First-principles data

Crystal, Symmetry, System, Functional, Remark, Result
"heavily germanium-doped GaSb (F-43m, 1.1×10²¹ dopant atoms/cm³ on 6.25% of the antimony sites)", -, "periodic dopant array, charge state q = 0, cell fixed to the undoped r2SCAN+rVV10 lattice, no SOC", LAK on r2SCAN geometries, not checked against measurements, EV − EF 0.382 eV; energy difference between the conduction band edge and the Fermi level (Ec − EF) 1.065 eV
ordered Hf₀.₅Zr₀.₅O₂, Cmmm, "As incorporated on the O sublattice, 4g position with 1 Hf + 2 Zr coordination, d_mean = 2.10 Å, using the chemical potentials of the elemental phases", HSE06, not checked against measurements, ΔHf (EF = E_VBM + Eg/2) 7.06 eV; most stable charge state with the Fermi level at midgap 5 e; formation energy at the VBM for charge state +5 -6.34 eV; formation energy at the VBM for charge state +3 -0.94 eV; formation energy at the VBM for charge state -1 12.00 eV
(101) surface of α-cristobalite SiO₂ with 4.9 Q³ silanols/nm², -, "band of the antisymmetric Si-Cl stretch of Cl bonded to Si (3 modes per cell) at the reacting site after the step O-SiMe3* + Si2Cl6 → O-Si(SiCl3)Cl2* + SiMe3Cl (earlier: SiMe3(NMe2) binds at O-H and loses NMe2 as HNMe2; SiCl3 = trichlorosilyl), cell covering 1.6 square nanometres", rev-vdW-DF2, the product may have lower forms, mean length of the bonds involved in the stretch 2.051 Å
a-SiCN:H with 21 at.% H (modeled as Si₄₆N₃₂C₂₆H₂₈), -, "reaction Si-N + H2 → Si-H + H-N of one molecule with one Si-N bond, at one 1.74 Å bond picked as typical, with the attacked Si bonded to 2 N and 2 C, and the leaving N to 3 Si at angles of 90° and 129° to the bond, with the molecule beside it, before it reacts", r2SCAN+rVV10, the glass is a bond-switching model, Bader charge on the attacked Si atom 2.96 e; Bader effective charge of the departing N atom -2.31 e; QTAIM charge of the molecule's attacking H atom -0.01 e; AIM charge on the hydrogen atom being transferred -0.04 e
gas-phase dissociative electron attachment e⁻ + BCl2(acac) → BCl(acac) + Cl⁻, -, acac: acetylacetonato, CCSD(T)//ωB97X-D3(BJ), not checked against measurements, thermodynamic threshold energy at 0 K -0.23 eV
Ge, -, "Co at a substitutional site, expt. lattice, charge state 0, total spin 1/2, point group ≈ C3v", HSE06, may be spin-contaminated, summed spin population Σρ(Co) 2.16 electrons; summed spin population Σρ(Ge) -1.16 electrons
CaF2, Fm-3m, "La on Ca's site next to O on F's site, in its lowest form at each charge", DD-r2SCAN, not checked against measurements, "(+1/0) charge transition level above the VBM 5.59 eV; pressure dependence of the (+1/0) level above EV, d(ET − EV)/dP -11 meV/GPa; ∂(E_CBM − ε(+1/0))/∂P 82 meV/GPa"
"hydroxylated bixbyite In2O3(111), with 3.4 bridging OH per nm²", -, "reaction O-H* + InMe2(dmp) → O-InMe2* + NMe2Pr (first ligand exchange; dmp = 3-dimethylaminopropyl), 1.78 nm² cell", r2SCAN+rVV10, this method missed its lab check on barriers; a higher saddle may lie on the way, energy barrier measured from the adsorbed state 0.81 eV; apparent activation energy (TS relative to the separated reactants) -0.44 eV; reverse activation energy from the adsorbed products 1.19 eV
Σ5 (670)/(9-20)[001] asymmetric tilt grain boundary in fcc Al, -, -, r2SCAN + Landauer transport, this method missed its lab check, RA product 0.442 fΩ m²; ⟨R⟩ for electrons impinging from the (670) grain 36.6 %; ⟨R⟩ for electrons impinging from the (92̄0) grain 40.1 %; Landauer G/A 0.8676 ×10¹⁵ S/m²
"a-Si₂N₂O slab carrying 1.7 NH₂, 3.4 OH and 3.4 NH per nm² of surface", -, "etch step (*NH)2(*O)SiF + HF(g) + NH3(g) → (*NH)(*O)SiF2 + *NH2 + NH3(g) (HF breaking the Si-N back bond, with NH3 as the proton's relay), Si center with initial d(Si–F) = 1.59 Å, d(Si–O) = 1.64 Å and d(Si–N) = 1.69, 1.71 Å, breaking the 1.71 Å bond, cell area 1.18 nm²", r2SCAN+rVV10, "a proton is already shared or passed in the adsorbed state; one patch of a glass that a learned potential made; one site of one small amorphous model; the surface is metastable, as it has a lower form", change in zero-point energy from the adsorbed reactant to the transition state 0.03 eV; zero-point correction ΔE_ZPE to the adsorption energy of the co-adsorbed reactant pair 0.13 eV
amorphous In-Ga-Zn oxide (In:Ga:Zn = 1:1:2), -, "O atom (bonded to 2 In and 2 Zn; 3.96 Å from the defect) at an O vacancy (charge +2; the missing O was bonded to 1 Ga and 2 Zn; nearest metals Zn at 2.4 Å, Zn at 2.5 Å, Ga at 3.0 Å, Zn at 3.1 Å and Ga at 3.3 Å)", LAK on r2SCAN geometries, such values missed their lab check; a learned potential made the glass, ¹⁷O C_Q -2.86 MHz
Mo((CH3)3CN)(N(CH3)2)2 adsorbed on Si-terminated Mo5Si3(110), -, -, rev-vdW-DF2, -, longest C–N bond in the adsorbed species 1.52 Å
Cd-doped wurtzite ZnS with Cd on 41.7% of cation sites, -, "zero stress, single Zn₂₈Cd₂₀S₄₈ SQS, homogeneous polarization switching via the nonpolar h-BN-like phase", HSE06 on r2SCAN+rVV10 geometries, not checked against measurements, ferroelectric switching energy barrier 279.2 meV per formula unit
the reaction CH3O* → HCHO* + H* on Al-terminated NiAl(100), -, -, optB88-vdW//rev-vdW-DF2, not checked against measurements, "reaction energy E_rxn, non-interacting separate adsorbates -0.14 eV"
TaN, P-62m, "Cr migration by the vacancy mechanism, on Ta's site, paired with a vacancy of Ta, rich limits set by the pure elements or spontaneous vacancies, ignoring other compounds", RPBE on r2SCAN geometries, the same calculation in r2SCAN missed its lab check; may not be converged with the cell's size; diffusion in real samples may be far faster, "Ea for diffusion, equilibrium cv, Ta-rich 6.14 eV; Ea for diffusion, equilibrium cv, N-rich 4.17 eV"
monoclinic HfO₂(001)/amorphous SiO₂ stack, -, Hf atom (bonded to 5 O at 1.90 to 2.19 Å; 2.1 Å from the defect's centre; 1.7 Å into the monoclinic HfO2 from the interface) at an O vacancy (charge 0; 3.5 Å into the monoclinic HfO2 from the interface) in a stack, HSE06, one small model of the interface, q_IAO(Hf) in the ground state 1.21 e
InGaZnO₄ with an amorphous structure, -, "Ga atom (neighbours O at 1.80, 1.81 and 1.94 Å; nearest metal Zn at 2.89 Å; 1.78 Å from the defect) with the most spin in its sphere at an O vacancy holding one H (charge 0; as H on metal; the missing O was bonded to 2 Ga and 1 Zn; nearest metals Ga at 1.7 Å, Ga at 1.8 Å, Zn at 2.0 Å, Zn at 3.8 Å and In at 3.8 Å)", LAK on r2SCAN geometries, not checked against measurements; a learned potential made the glass; it may ionize in a larger cell; the isotropic part lacks core polarization; this form is never the stable one in HSE06, A_iso(⁶⁹Ga) 2240 MHz; principal ⁶⁹Ga hyperfine coupling constant of smallest magnitude 2162 MHz; intermediate-magnitude ⁶⁹Ga A-tensor principal component 2165 MHz; gallium-69 principal hyperfine parameter A of largest magnitude 2395 MHz
BN, F4̄3m, "pair made of O incorporated on the N sublattice and C incorporated on the N sublattice, charge +1, spin 1/2, about C1 symmetry, nucleus: N with 4 B at 1.56 to 1.59 Å, 2.51 Å from the atom with the most spin", HSE06, -, atomic p spin population ρp (PAW sphere) 0.039 electrons
clean (0001) surface of β-Si₃N₄, -, "N atom (in C11H22HfN3; bonded to 2 C and Hf) of reacted HfCp(NMe2)3 (split into C11H22HfN3 (on N and Si) and H (on N)), areal coverage of 0.67 per square nanometer", PBEsol ΔSCF on r2SCAN+rVV10 geometries, "not checked against measurements; the surface is metastable, as it has a lower form; other products may be lower", "nitrogen 1s core-electron binding-energy shift relative to N bonded to 2 C and Hf in gaseous HfCp(NMe2)3, averaged over 3 such atoms 1.04 eV"
cristobalite-like GeSe2, I-42d, "interstitial Pt, with the pure elements as reservoirs", HSE06, a lower state may be missing; a hybrid suits this metal reservoir poorly; not checked against measurements, ΔHf (EF = E_VBM + Eg/2) 0.58 eV; most stable charge state with the Fermi level at midgap 0.00 e; formation energy at the VBM for charge state +2 -0.45 eV; formation energy at the VBM for charge state +1 -0.13 eV; formation energy at the VBM for charge state 0 0.58 eV; formation energy at the VBM for charge state -2 4.37 eV
InN in the P63mc structure containing 4.5×10²⁰ sulfur impurities per cubic centimeter on 1.39% of the nitrogen lattice positions, -, "periodic dopants in charge state q = 0, undoped lattice parameters from r2SCAN, w/o SOC", LAK on r2SCAN geometries, the same calculation in HSE06 missed its lab check, "calculated Eg(doped) − Eg(undoped), taken between host-like band edges 0.021 eV"
alpha-Al₂O₃, R3̄c, "Mg incorporated on the Al sublattice, N↑ − N↓ equivalent to 1 μB at q = 0 and 0 μB at q = -1", HISS, such values missed their lab check, "vertical luminescence energy for conduction-band electron capture, initial defect charge 0 6.53 eV; E_opt (vertical), hole photoionization to the valence band from charge 0 2.92 eV"
bare iridium (111) substrate, -, "band of the antisymmetric deformation of CH3 bonded to N (mixed with the umbrella of CH3 bonded to N; the higher in wavenumber of 2 such; 16 modes per cell) at the reacting site after the step Hf(NMe2)4 → Hf(NMe2)3* + NMe2*, cell covering 1.0 square nanometres", r2SCAN+rVV10, not checked against measurements; the product may have lower forms, absolute IR intensity A per cell (E-field perpendicular to the surface) 13 km/mol
amorphous gallium zinc oxide with an atomic Ga:Zn ratio of 1:1, -, "Zn atom (neighbours O at 1.97, 1.98 and 2.06 Å; H at 1.62 Å; nearest metal Ga at 3.02 Å; 1.62 Å from the defect) at interstitial H (charge -1; as H on metal; nearest metals Zn at 1.6 Å, Zn at 1.7 Å, Ga at 3.2 Å, Ga at 3.2 Å and Ga at 3.5 Å)", r2SCAN ΔSCF, "not checked against measurements; a learned potential made the glass; usually not the lowest form at this charge; includes a lasting rearrangement of the glass; without the cell's charged background, about 0.2 eV higher per unit of positive charge", Zn 2p core-level binding energy shift relative to the Zn average in the defect-free film 0.11 eV